DFT results

Ti6AuBi2 (P-62m) was studied in r2SCAN with spin–orbit coupling, where its m_orb(Au) for M ∥ a equals 0.006 Bohr magnetons.

Within r2SCAN with spin–orbit coupling, NiPdRhZr (Pmmm) is found to have a m_orb(Rh) for M ∥ a of 0.016 Bohr magnetons.

Zr2Cr3Si (Cmcm) was studied in r2SCAN with spin–orbit coupling, where its mL(Zr) with spins along the c direction equals -0.010 Bohr magnetons.

Within r2SCAN with spin–orbit coupling, CrMnMo (Imma) is found to have a m_orb(Mo) for M ∥ a of 0.018 Bohr magnetons, a m_orb(Cr) for M ∥ a of -0.016 Bohr magnetons, a m_orb(Mn) for M ∥ a of 0.020 Bohr magnetons, a mL(Mo) with spins along the c direction of 0.009 Bohr magnetons, a mL(Cr) with spins along the c direction of -0.015 Bohr magnetons and a mL(Mn) with spins along the c direction of 0.020 Bohr magnetons.

Within r2SCAN with spin–orbit coupling, CoW2 (I4/mcm) is found to have a mL(Co) with spins along the c direction of 0.065 Bohr magnetons and a m_orb(Co) for M ∥ a of 0.057 Bohr magnetons.

Ba2GdO6Sb (R-3) was studied in r2SCAN with spin–orbit coupling, where its mL(Gd) with spins along the c direction equals 0.017 Bohr magnetons and its m_orb(Gd) for M ∥ a equals 0.017 Bohr magnetons.

Within r2SCAN with spin–orbit coupling, Co9Nb2Sc (R-3m) is found to have a mL(Sc) with spins along the c direction of -0.044 Bohr magnetons, a mL(Nb) with spins along the c direction of 0.010 Bohr magnetons, a m_orb(Sc) for M ∥ a of -0.021 Bohr magnetons and a m_orb(Nb) for M ∥ a of 0.007 Bohr magnetons.

Cr2Pd9Sb (P4/mmm) was studied in r2SCAN with spin–orbit coupling, where its mL(Cr) with spins along the c direction equals 0.021 Bohr magnetons and its m_orb(Cr) for M ∥ a equals 0.021 Bohr magnetons.

Sc3ZrCo8 (R3m) was studied in r2SCAN with spin–orbit coupling, where its mL(Zr) with spins along the c direction equals -0.020 Bohr magnetons and its m_orb(Zr) for M ∥ a equals -0.021 Bohr magnetons.

Within r2SCAN with spin–orbit coupling, CoGaPt2 (P4/mmm) is found to have a m_orb(Co) for M ∥ a of 0.054 Bohr magnetons.

TiFeCuAl (F-43m) was studied in r2SCAN with spin–orbit coupling, where its mL(Fe) with spins along the c direction equals 0.029 Bohr magnetons and its m_orb(Fe) for M ∥ a equals 0.032 Bohr magnetons.

CoFe2Zn (P4/mmm) was studied in r2SCAN with spin–orbit coupling, where its mL(Fe) with spins along the c direction equals 0.058 Bohr magnetons, its mL(Zn) with spins along the c direction equals -0.003 Bohr magnetons, its m_orb(Fe) for M ∥ a equals 0.051 Bohr magnetons and its m_orb(Zn) for M ∥ a equals -0.003 Bohr magnetons.

Ga2Mn3Zn2 (C2/m) was studied in r2SCAN with spin–orbit coupling, where its orbital moment per Ga atom for M ∥ [−0.45 0 1] equals -0.003 Bohr magnetons and its orbital magnetic moment of gallium with spins along [203] equals -0.002 Bohr magnetons.

Ba2IrO5 (Pnma) was studied in r2SCAN with spin–orbit coupling, where its mL(Ir) with spins along the c direction equals -0.032 Bohr magnetons and its m_orb(Ir) for M ∥ a equals -0.026 Bohr magnetons.

CrMgO3 (P-1) was studied in r2SCAN with spin–orbit coupling, where its orbital moment per Cr atom for M ∥ [1 −0.79 −0.75] equals -0.038 Bohr magnetons and its orbital moment per Cr atom for M ∥ [0.21 −0.76 1] equals -0.035 Bohr magnetons.

Within r2SCAN with spin–orbit coupling, FeNbPtRu (Pmmm) is found to have an orbital magnetic moment of ruthenium with spins along the b axis of 0.014 Bohr magnetons.

MnSc2 (I4/mmm) was studied in r2SCAN with spin–orbit coupling, where its mL(Mn) with spins along the c direction equals 0.012 Bohr magnetons and its m_orb(Mn) for M ∥ a equals 0.009 Bohr magnetons.

Within r2SCAN with spin–orbit coupling, CrIr2Ru (P4/mmm) is found to have a mL(Ru) with spins along the c direction of 0.062 Bohr magnetons, a mL(Ir) with spins along the c direction of 0.064 Bohr magnetons, a m_orb(Ru) for M ∥ a of 0.088 Bohr magnetons and a m_orb(Ir) for M ∥ a of 0.068 Bohr magnetons.

F6KRb2V (C2/m) was studied in r2SCAN with spin–orbit coupling, where its orbital magnetic moment of vanadium with spins along the b axis equals -0.036 Bohr magnetons and its orbital magnetic moment of vanadium with spins along [201] equals -0.037 Bohr magnetons.

Within r2SCAN with spin–orbit coupling, Mg4MnN4 (P-1) is found to have an orbital moment per Mn atom for M ∥ [1 −0.35 0.02] of -0.021 Bohr magnetons and an orbital moment per Mn atom for M ∥ [0.05 1 −0.80] of -0.014 Bohr magnetons.

ZrTaFe (Imma) was studied in r2SCAN with spin–orbit coupling, where its orbital magnetic moment of zirconium with spins along the b axis equals -0.003 Bohr magnetons, its mL(Zr) with spins along the c direction equals -0.014 Bohr magnetons and its mL(Fe) with spins along the c direction equals 0.034 Bohr magnetons.

Within r2SCAN with spin–orbit coupling, FeIr2Ru (Pmmm) is found to have a m_orb(Fe) for M ∥ a of 0.081 Bohr magnetons.

WFe14Ge (Cmmm) was studied in r2SCAN with spin–orbit coupling, where its mL(W) with spins along the c direction equals 0.082 Bohr magnetons and its orbital magnetic moment of tungsten with spins along the b axis equals 0.035 Bohr magnetons.

CrPd8V2 (C2/m) was studied in r2SCAN with spin–orbit coupling, where its orbital moment per V atom for M ∥ [0.11 0 1] equals 0.023 Bohr magnetons, its orbital moment per Cr atom for M ∥ [0.11 0 1] equals 0.003 Bohr magnetons, its orbital moment per V atom for M ∥ [1 0 0.08] equals 0.009 Bohr magnetons and its orbital moment per Cr atom for M ∥ [1 0 0.08] equals 0.002 Bohr magnetons.

Within r2SCAN with spin–orbit coupling, Br6GeRbV (P312) is found to have a mL(Br) with spins along the c direction of 0.007 Bohr magnetons.

Within r2SCAN with spin–orbit coupling, CuLaNi4 (Cmmm) is found to have a m_orb(La) for M ∥ a of -0.003 Bohr magnetons and an orbital magnetic moment of lanthanum with spins along the b axis of -0.002 Bohr magnetons.

CrSe3Ti (P21/m) was studied in r2SCAN with spin–orbit coupling, where its orbital moment per Ti atom for M ∥ [0.63 0 1] equals -0.028 Bohr magnetons.

FePt4Au (P4/mmm) was studied in r2SCAN with spin–orbit coupling, where its mL(Fe) with spins along the c direction equals 0.065 Bohr magnetons and its m_orb(Fe) for M ∥ a equals 0.068 Bohr magnetons.

Mg3MnNi8 (R3m) was studied in r2SCAN with spin–orbit coupling, where its mL(Mn) with spins along the c direction equals 0.013 Bohr magnetons and its m_orb(Mn) for M ∥ a equals 0.013 Bohr magnetons.

AlFeTi (Cmcm) was studied in r2SCAN with spin–orbit coupling, where its orbital magnetic moment of titanium with spins along the b axis equals -0.021 Bohr magnetons, its orbital magnetic moment of iron with spins along the b axis equals 0.047 Bohr magnetons, its mL(Ti) with spins along the c direction equals -0.016 Bohr magnetons and its mL(Fe) with spins along the c direction equals 0.046 Bohr magnetons.

Cr2GdLiO8 (I-4m2) was studied in r2SCAN with spin–orbit coupling, where its mL(Gd) with spins along the c direction equals 0.014 Bohr magnetons and its m_orb(Gd) for M ∥ a equals 0.014 Bohr magnetons.

Within r2SCAN with spin–orbit coupling, MnGeOS (P4/nmm) is found to have a mL(Mn) with spins along the c direction of -0.004 Bohr magnetons, a mL(Ge) with spins along the c direction of -0.011 Bohr magnetons and a m_orb(Mn) for M ∥ a of 0.001 Bohr magnetons.